1. Hf₂MoN₂Ti (Amm2, No. 38), (010) facet, 11.2 Å thick: r²SCAN+D3(BJ)-ATM+SOC surface energy σ 2.87 J/m²
2. LaSe₂ (P2₁/c, No. 14), (001) facet, 8.4 Å thick: DFT (PBEsol) surface energy σ 0.75 J/m²
3. CaO₆SrTi₂ (I-42m, No. 121), (100) facet, 10.8 Å thick: DFT (r2SCAN) surface energy σ 1.13 J/m²
4. IrAsTe (P21/c), (001) surface, 12.4 Å film: HISS+SOC (remark: doubtful: it includes the strain energy of another functional's geometry) surface energy σ 1.11 J/m²
5. Ge₆Ir₄La (I-42m, No. 121), (001) facet, 13.4 Å thick: PET-OMat-S (machine-learned potential) surface energy σ 1.04 J/m²
6. Cs2CaClI3 (Immm), (010) surface, 12.1 Å film: hybrid DFT (HSE06) surface energy σ 0.11 J/m²
7. Cu₂O (Pn-3m, No. 224), (311) facet, 3.8 Å thick: MACE-MPA-0 (machine-learned potential) surface energy σ 0.78 J/m²
8. IrMgZn₂ (I4/mmm, No. 139), (100) facet, 3.8 Å thick: HISS+SOC (remark: doubtful: it includes the strain energy of another functional's geometry) surface energy σ 1.18 J/m²
9. Ga₂PSb (P3m1, No. 156), (11-20) facet, 8.1 Å thick: DFT (PBEsol) surface energy σ 0.45 J/m²
10. AgAlSe₂ (R-3m, No. 166), (11-20) facet, 5.6 Å thick: DFT (LDA) (remark: doubtful: it includes the strain energy of another functional's geometry) surface energy σ 0.54 J/m²
11. ZrTaC2 (Pmmn), (010) surface, 4.6 Å film: mBEEF surface energy σ 1.59 J/m²
12. Mg₄NiO₅ (C2/m, No. 12), (100) facet, 4.3 Å thick: r²SCAN+rVV10 (remark: doubtful: it includes the strain energy of another functional's geometry) surface energy σ 3.59 J/m²